DFT results

- Si5C3 [I-42m, #121]: r²SCAN Voigt–Reuss–Hill shear modulus 143.3 GPa, Young's modulus (Voigt–Reuss–Hill average) 336.9 GPa, elastic stiffness constant C11 315.5 GPa, elastic stiffness constant C12 102.2 GPa, elastic stiffness constant C13 105.0 GPa, elastic stiffness constant C33 301.8 GPa
- TaRhSi [Pnma], (001) surface, 10.9 Å film: r2SCAN+D3(BJ) E_vac − EF 4.21 eV
- Y3ZnGa2 [P-3m1], (10-10) surface, 8.6 Å film: PET-MAD-S 1.6 (machine-learned potential) surface energy 1.17 J m-2
- Ti6GaC [R-3]: vdW-DF2 density of states within about 0.2 eV of the Fermi energy 1.085 states/eV per atom
- Ti2TaSi6 [C222, #21], neutral Ta-on-Ti antisite (TaTi), 36-atom cell, chemical potentials of the pure elements: PET-OMat-S (machine-learned potential) E_f 0.17 eV
- Ta2MnFe(110) surface [Fm-3m, #225], 4.3 Å thick film: PBEsol+DMFT maximum long-time d-shell magnetic moment in the paramagnetic phase 1.167 μ_B, maximum short-time (τ = 0) d-shell moment 2.269 μ_B, quasiparticle mass enhancement 1.695
- ZrTi3CrC5 [R3m], neutral C vacancy (site 5 of 5), 40-atom cell: r²SCAN density of states within about 0.4 eV of the Fermi energy 0.284 states/eV per atom, spin polarization around the Fermi energy 31.58 %, net μ_spin per cell 7.145 μ_B, maximum local spin moment 1.925 μ_B
- Pd2NiTe4 [C2/m, #12], Mn replacing Pd (MnPd), substitution level 1/8: r²SCAN density of states within about 0.4 eV of the Fermi energy 0.556 states/eV per atom, spin polarization around the Fermi energy 2.15 %, net μ_spin per cell 3.474 μ_B, maximum local spin moment 4.080 μ_B
- Ag3NO3Se [R3c, #161], Be replacing N (BeN), substitution level 1/4: PBEsol substitution energy 0.23 eV
- Y3PdAg2 [P-3m1], Pt substituting for Pd, 1 in 6: r²SCAN substitution energy -0.95 eV
- orthorhombic CuGeO3 [Pmma, #51], Sn replacing Cu (SnCu), substitution level 1/6: rVV10 (remark: not the ground state) substitution energy -1.02 eV
- La2TaN3O(100) surface [Immm, #71], 4.0 Å thick film: HISS calculated Eg 2.59 eV
- Y5AgZn2 [Fmmm, #69], Ca replacing Y (CaY) (15-fold site), substitution level 1/20: PBEsol density of states within about 0.4 eV of the Fermi energy 1.134 states/eV per atom
- Y4GeBi2Te [P2/m, #10], I replacing Te (ITe), substitution level 1/4: r²SCAN substitution energy 0.89 eV
- Mg2ScSn3(010) surface [Cmmm, #65], 21.4 Å thick film: PBEsol surface energy 0.56 J m-2
- KNa2Cu3P2 [R-3m, #166], neutral P vacancy (VP), 32-atom simulation cell: TM calculated maximum gap around the Fermi energy 0.587 eV, calculated occupied-unoccupied gap 0.000 eV